{"compound": "PtPbAsO6", "space_group": "P312", "method": "GGA-PBEsol", "lowest zone-center optical phonon frequency (negative if imaginary) [cm-1]": 93.78}
{"compound": "K3InNb2O8", "space_group": "P-3m1, no. 164", "method": "SCAN+rVV10", "heat of formation [eV/atom]": -2.5}